Simulation summary

HCO* decomposition to CH* + O* on the Si termination of C49-TiSi2(021) in the a < c < b cell setting; rev-vdW-DF2; C-O distance in the transition state (breaking bond) 1.70 Å; magnitude of the transition state's imaginary frequency (rigid slab) 348 cm-1; net Bader charge on the adsorbate in the transition state -1.94 e; zero-point correction to the forward barrier -0.07 eV
the reaction CCHCHO* → CHCHC* + O* on Ir(111); rev-vdW-DF2; C-O distance in the transition state (breaking bond) 2.19 Å; magnitude of the transition state's imaginary frequency (rigid slab) 303 cm-1; net Bader charge on the adsorbate in the transition state -1.02 e; zero-point correction to the forward barrier -0.09 eV
elementary step COOH* + * → CO* + OH* on Mo(110); rev-vdW-DF2; C-O distance in the transition state (breaking bond) 1.84 Å; magnitude of the transition state's imaginary frequency (rigid slab) 381 cm-1; net Bader charge on the adsorbate in the transition state -1.23 e; zero-point correction to the forward barrier -0.06 eV
the reaction COH* → OH* + C* on Si-terminated MnP-type RhSi(011) (axes b < a < c); rev-vdW-DF2; C-O distance in the transition state (breaking bond) 1.86 Å; magnitude of the transition state's imaginary frequency (rigid slab) 270 cm-1; net Bader charge on the adsorbate in the transition state -1.54 e; zero-point correction to the forward barrier -0.06 eV
COH(a) → OH(a) + C(a) on the rhodium (211) surface; rev-vdW-DF2; C-O distance in the transition state (breaking bond) 2.07 Å; magnitude of the transition state's imaginary frequency (rigid slab) 282 cm-1; net Bader charge on the adsorbate in the transition state -0.70 e; zero-point correction to the forward barrier -0.06 eV
dissociation of adsorbed CCHC(C)CH(C)O into adsorbed CCHC(C)CHC and O on Ru(10-11); rev-vdW-DF2; C-O distance in the transition state (breaking bond) 1.86 Å; magnitude of the transition state's imaginary frequency (rigid slab) 453 cm-1; net Bader charge on the adsorbate in the transition state -2.16 e; zero-point correction to the forward barrier -0.04 eV
the reaction CHC(O)CF2O* → CHC(CF2)O* + O* on Cu(111); rev-vdW-DF2; C-O distance in the transition state (breaking bond) 2.31 Å; magnitude of the transition state's imaginary frequency (rigid slab) 220 cm-1; net Bader charge on the adsorbate in the transition state -1.59 e; zero-point correction to the forward barrier -0.04 eV